DFT results

KNbO3 (Pm-3m), +2% biaxial strain in the (001) plane, other dimensions held by GGA-PBEsol => energy relative to the unstrained cell 14.05 meV/atom, mean in-plane stress, positive in tension 8.780 GPa